DFT results

amorphous HfO2 with 6.7 OH per nm², reaction O-H* + GaMe3 → O-GaMe2* + CH4 (GaMe3 = trimethylgallium) at a full inhibitor layer of (dimethylamino)trimethylsilane (bound by SiMe3(NMe2) + H* → SiC3H9* + C2H7N; 2.5 per nm²), less one molecule per cell,, 1.19 nm² cell, gas at 10 Pa by transition-state theory on HSE06-D3(BJ)//r²SCAN+rVV10 (remark: not checked against measurements; one patch of a glass that a learned potential made; with estimated vibrations) → lg(r_net / s⁻¹) per site, competing pathways excluded, T = 150 °C 4.4, lg(r_net / s⁻¹) per site, competing pathways excluded, T = 250 °C 4.3, lg(r_net / s⁻¹) per site, competing pathways excluded, T = 350 °C 3.8
clean (100) surface of TiN, reaction Mo(CO)6 → Mo(CO)5* + CO* at a full inhibitor layer of ethanol (bound by EtOH → C2H5O* + ½ H2; 6.7 per nm²), less one molecule per cell,, 1.78 nm² cell, gas at 10 Pa by transition-state theory on rev-vdW-DF2//r²SCAN+rVV10 (remark: not checked against measurements; a product has no bond to the surface, and might desorb; the product can fall back, so it assumes a further step that takes 1 s; with estimated vibrations) → lg(r_net / s⁻¹) per site, competing pathways excluded, T = 150 °C -24.2, lg(r_net / s⁻¹) per site, competing pathways excluded, T = 250 °C -22.6, lg(r_net / s⁻¹) per site, competing pathways excluded, T = 350 °C -21.5
clean ruthenium (0001) surface, reaction C3H4F3S* → C3H3F3 + SH* at a full inhibitor layer of CF3C2H4SH (bound by CF3C2H4SH → C3H4SF3* + ½ H2; 5.7 per nm²), 1.57 nm² cell by rev-vdW-DF2//r²SCAN+rVV10 (remark: r2SCAN+rVV10 missed its lab check on layers' densities and losses) → ΔE‡ 1.92 eV, reaction energy ΔE, products in the adsorbed state 1.29 eV, ΔE_rxn (separated products) 1.51 eV, desorption energy E_des of the gas-phase product 0.22 eV
clean copper (111) surface, reaction [C4H9S]* + SiH3(NSi2H6) → NSi2H6* + [C4H9S]SiH3 at a full inhibitor layer of butanethiol (bound by BuSH → C4H9S* + ½ H2; 6.1 per nm²), less one molecule per cell,, 1.48 nm² cell by optB88-vdW//r²SCAN+rVV10 (remark: not checked against measurements; other bonds change too) → ΔE_rxn (separated reactants → separated products) 1.92 eV
O-precovered W(110) (θ = 0.5 ML, threefold hollows, 2×1 structure), RuO4 adsorbed, 1.13 nm² cell by transition-state theory on rev-vdW-DF2//r²SCAN+rVV10 (remark: not checked against measurements; a bond of the adsorbed molecule is much longer than in the gas; includes a rearrangement of the surface) → Arrhenius activation energy of molecular desorption at 250 °C 6.41 eV, lg(k_des/s⁻¹), molecular desorption, T = 150 °C -58.9, lg(k_des/s⁻¹), molecular desorption, T = 250 °C -44.2, lg(k_des/s⁻¹), molecular desorption, T = 350 °C -34.3, lg(k_des/s⁻¹), molecular desorption, T = 450 °C -27.2
methylated amorphous SiO2 (a model of SiOCH), with 2.8 Si-CH3 and 1.4 OH per nm², carrying the product of O-H* + Mo(NMe2)4 → O-Mo(NMe2)3* + HNMe2, H2 adsorbed, 1.45 nm² cell by ωB97M-V//r²SCAN+rVV10 (remark: not checked against measurements; a bond of the adsorbed molecule is much longer than in the gas; one patch of a glass that a learned potential made; the slab may have a lower form) → molecular E_ads, negative for exothermic adsorption 0.02 eV
amorphous Al2O3 surface with an OH density of 7.2 nm⁻², reaction SiMe2(NMe2)2 → SiMe2(NMe2)* + NMe2* (with one of the surface's OH pulled off it and onto the Si in the product's settled form, so that the unit has no bond to the surface; SiMe2(NMe2)2 = bis(dimethylamino)dimethylsilane), 1.11 nm² cell by rev-vdW-DF2//r²SCAN+rVV10 (remark: not checked against measurements; a product has no bond to the surface, and might desorb; one patch of a glass that a learned potential made; other bonds change too; the slab has a lower form) → adsorbed-product state energy with respect to the isolated reactants (with annealing of the surface) -1.28 eV